First-principles data

An O atom (bonded to 1 In and 3 Ga; to 1 In and 2 Ga without the defect; 3.02 Å from the defect) at an O vacancy (charge 0; the missing O was bonded to 3 Ga; nearest metals Ga at 1.5 Å, Ga at 1.8 Å, Ga at 2.1 Å, Ga at 3.2 Å and Ga at 3.5 Å) in amorphous In-Ga mixed oxide with a molar In-to-Ga ratio of 1:5 was studied in r²SCAN (remark: not checked against measurements; a learned potential made the glass; with the core hole its sign may differ), where its initial-state oxygen 1s core-electron binding energy minus its mean value in the film without defects equals -0.28 eV and its change in the atom's initial-state O 1s binding energy on introducing the defect equals 0.04 eV. An O atom (bonded to 1 In and 2 Ga; 3.33 Å from the defect) at interstitial H (charge -1; as H on metal; nearest metals Zn at 1.6 Å, Ga at 2.6 Å, Ga at 2.7 Å, Ga at 3.1 Å and Ga at 3.1 Å) in amorphous phase of In-Ga-Zn-O with 2:3:1 cation stoichiometry was studied in r²SCAN (remark: not checked against measurements; a learned potential made the glass; usually not the lowest form at this charge; without the cell's charged background, about 0.2 eV higher per unit of positive charge; with the core hole its sign may differ), where its initial-state oxygen 1s core-electron binding energy minus its mean value in the film without defects equals 0.13 eV and its change in the atom's initial-state O 1s binding energy on introducing the defect equals 0.03 eV. Within r²SCAN, an O atom (bonded to 2 Ga and 2 Zn; 2.93 Å from the defect) at an O vacancy holding one H (charge +1; as H on metal; the missing O was bonded to 2 Ga and 2 Zn; nearest metals Ga at 1.7 Å, Zn at 2.5 Å, Zn at 2.7 Å, Zn at 3.4 Å and Ga at 3.6 Å) in amorphous Ga-Zn oxide (Ga:Zn = 1:2) (remark: not checked against measurements; a learned potential made the glass; includes a lasting rearrangement of the glass; without the cell's charged background, about 0.2 eV higher per unit of positive charge; with the core hole its sign may differ) is found to have an initial-state oxygen 1s core-electron binding energy minus its mean value in the film without defects of 0.40 eV and a change in the atom's initial-state O 1s binding energy on introducing the defect of -0.24 eV. Within r²SCAN, an O atom (bonded to 1 Ga and 2 Zn; 3.84 Å from the defect) at an O vacancy (charge +2; the missing O was bonded to 4 Zn; nearest metals Zn at 2.3 Å, Zn at 2.7 Å, Zn at 2.8 Å, Zn at 3.4 Å and Zn at 3.7 Å) in amorphous Ga-Zn mixed oxide with a molar Ga-to-Zn ratio of 1:5 (remark: not checked against measurements; a learned potential made the glass; without the cell's charged background, about 0.2 eV higher per unit of positive charge; with the core hole its sign may differ) is found to have an initial-state oxygen 1s core-electron binding energy minus its mean value in the film without defects of -0.06 eV and a change in the atom's initial-state O 1s binding energy on introducing the defect of 0.30 eV. Within r²SCAN, an O atom (bonded to 4 In; 3.00 Å from the defect) at an O vacancy (charge 0; the missing O was bonded to 4 In; nearest metals In at 1.8 Å, In at 2.0 Å, In at 2.6 Å, In at 3.0 Å and In at 3.7 Å) in amorphous In2O3 (remark: not checked against measurements; a learned potential made the glass; it may ionize in a larger cell; with the core hole its sign may differ) is found to have an initial-state oxygen 1s core-electron binding energy minus its mean value in the film without defects of 0.59 eV and a change in the atom's initial-state O 1s binding energy on introducing the defect of 0.08 eV. Within r²SCAN, an O atom (bonded to 2 In and 1 Ga; 3.41 Å from the defect) at interstitial H (charge -1; as H on metal; nearest metals Ga at 1.5 Å, Ga at 3.0 Å, In at 3.0 Å, Ga at 3.1 Å and Ga at 3.2 Å) in amorphous In-Ga mixed oxide with a molar In-to-Ga ratio of 3:1 (remark: not checked against measurements; a learned potential made the glass; usually not the lowest form at this charge; without the cell's charged background, about 0.2 eV higher per unit of positive charge; with the core hole its sign may differ) is found to have an initial-state oxygen 1s core-electron binding energy minus its mean value in the film without defects of -0.14 eV and a change in the atom's initial-state O 1s binding energy on introducing the defect of -0.05 eV. An O atom (neighbours Zn at 1.91 Å (which has 4 O), Zn at 1.96 Å (5 O), Zn at 1.99 Å (5 O), Zn at 2.07 Å (4 O)) in amorphous InGaZnO4 (melt-quench model no. 6, without defects) was studied in r²SCAN (remark: not checked against measurements; a learned potential made the glass), where its initial-state oxygen 1s core-electron binding energy minus its mean value in the film without defects equals 0.11 eV. Within r²SCAN, an O atom (bonded to 2 In and 2 Zn; 3.22 Å from the defect) at interstitial H (charge -1; as a hydroxyl; nearest metals Zn at 2.5 Å, Zn at 2.5 Å, Zn at 2.7 Å, In at 2.9 Å and Zn at 3.1 Å) in amorphous In-Zn mixed oxide with a molar In-to-Zn ratio of 1:2 (remark: not checked against measurements; a learned potential made the glass; it may ionize in a larger cell; metals trap two of the electrons, and in HSE06 such forms are almost never as stable as charge +1; includes a lasting rearrangement of the glass; without the cell's charged background, about 0.2 eV higher per unit of positive charge; with the core hole its sign may differ) is found to have an initial-state oxygen 1s core-electron binding energy minus its mean value in the film without defects of -0.34 eV and a change in the atom's initial-state O 1s binding energy on introducing the defect of -0.06 eV. Within r²SCAN, an O atom (bonded to 2 In and 2 Zn; 3.86 Å from the defect) at interstitial H (charge -1; as H on metal; nearest metals In at 1.8 Å, Zn at 1.8 Å, Ga at 2.8 Å, In at 2.9 Å and Zn at 3.0 Å) in amorphous phase of In-Ga-Zn-O with 4:2:3 cation stoichiometry (remark: not checked against measurements; a learned potential made the glass; usually not the lowest form at this charge; without the cell's charged background, about 0.2 eV higher per unit of positive charge; with the core hole its sign may differ) is found to have an initial-state oxygen 1s core-electron binding energy minus its mean value in the film without defects of 0.42 eV and a change in the atom's initial-state O 1s binding energy on introducing the defect of -0.09 eV. Within r²SCAN, an O atom (of a hydroxyl; neighbours Ga at 1.93 Å (which has 5 O), In at 2.19 Å (6 O); H at 1.001 Å; 1.0 Å from the defect) at interstitial H (charge -1; as a hydroxyl; nearest metals Ga at 2.3 Å, In at 2.5 Å, In at 2.7 Å, In at 2.9 Å and Zn at 3.2 Å) in amorphous phase of In-Ga-Zn-O with 2:2:1 cation stoichiometry (remark: not checked against measurements; a learned potential made the glass; metals trap two of the electrons, and in HSE06 such forms are almost never as stable as charge +1; without the cell's charged background, about 0.2 eV higher per unit of positive charge; with the core hole its sign may differ) is found to have an initial-state oxygen 1s core-electron binding energy minus its mean value in the film without defects of -0.09 eV and a change in the atom's initial-state O 1s binding energy on introducing the defect of 0.44 eV. Within r²SCAN, an O atom (bonded to 4 Zn; 3.59 Å from the defect) at an O vacancy holding one H (charge -1; as H on metal; the missing O was bonded to 2 Ga and 1 Zn; nearest metals Ga at 1.8 Å, Zn at 1.9 Å, Ga at 2.7 Å, Ga at 3.1 Å and Ga at 3.4 Å) in amorphous phase of In-Ga-Zn-O with 1:1:4 cation stoichiometry (remark: not checked against measurements; a learned potential made the glass; it may ionize in a larger cell; metals trap two of the electrons, and in HSE06 such forms are almost never as stable as charge +1; without the cell's charged background, about 0.2 eV higher per unit of positive charge; with the core hole its sign may differ) is found to have an initial-state oxygen 1s core-electron binding energy minus its mean value in the film without defects of 0.08 eV and a change in the atom's initial-state O 1s binding energy on introducing the defect of -0.05 eV. Within r²SCAN, an O atom (bonded to 2 In and 2 Ga; 3.72 Å from the defect) at an O vacancy holding two H (charge +2; as one H on metal and a hydroxyl; the missing O was bonded to 3 In; nearest metals In at 1.8 Å, In at 2.5 Å, In at 2.7 Å, Zn at 3.3 Å and In at 3.5 Å) in amorphous phase of In-Ga-Zn-O with 3:1:1 cation stoichiometry (remark: not checked against measurements; a learned potential made the glass; without the cell's charged background, about 0.2 eV higher per unit of positive charge; with the core hole its sign may differ) is found to have an initial-state oxygen 1s core-electron binding energy minus its mean value in the film without defects of 0.31 eV and a change in the atom's initial-state O 1s binding energy on introducing the defect of 0.11 eV.